Computed values

| crystal | theory | remark | surface reaction energy ΔE, each adsorbate in its own cell [eV] |
|---|---|---|---|
| surface reaction Ta(NH2)Cl5(ads) → Ta(HCl)(NH)Cl4(ads) on N-terminated ε-TaN(10-11) | RPBE//rev-vdW-DF2 | this method puts whole depositions too far uphill | 0.92 |